{"compound": "MnN", "space_group": "Fm-3m", "system": "Cl_N defect, 1 of 16 replaced", "method": "r2SCAN", "remark": "not the ground state; doubtful: it includes the strain energy of another functional's geometry", "ΔE_sub [eV]": 2.73}
{"compound": "YMn2PN", "space_group": "Cmcm", "system": "(100)-oriented surface, film thickness 3.6 Å", "method": "PBEsol", "specific surface energy [J/m^2]": 2.26}
{"compound": "LaPtAuSi2", "space_group": "P4/nmm", "system": "(100)-oriented surface, film thickness 6.5 Å", "method": "HISS+SOC", "WF [eV]": 4.14}
{"compound": "V12GaCoRh2", "space_group": "Fm-3", "method": "PBEsol", "volume per atom [Å³/atom]": 12.9}
{"compound": "MgZnS2", "space_group": "P3m1", "system": "(11-20) surface, 5.8 Å film", "method": "mBEEF", "E_vac − E_CBM [eV]": 3.02}
{"compound": "TaCrB4", "space_group": "P6/mmm", "system": "Ti_Cr defect, 1 of 4 replaced", "method": "r2SCAN", "density of electronic states g(E) within roughly 0.4 eV on either side of the Fermi level [states/eV per atom]": 0.245, "spin polarization near E_F [%]": 13.24, "M_tot per cell [μB]": 7.106, "maximum atom-resolved spin moment [μB]": 2.411}
{"compound": "ZrNbCN", "space_group": "P3m1", "method": "PET-OMat-S (machine-learned potential)", "G_Hill [GPa]": 127.7, "E_Hill [GPa]": 326.3, "C11 [GPa]": 446.8, "C12 [GPa]": 141.1, "C13 [GPa]": 132.9, "C33 [GPa]": 497.6}
{"compound": "Cu2GeS3", "space_group": "Imm2", "method": "HSE06", "density of electronic states g(E) within roughly 0.4 eV on either side of the Fermi level [states/eV per atom]": 0.012}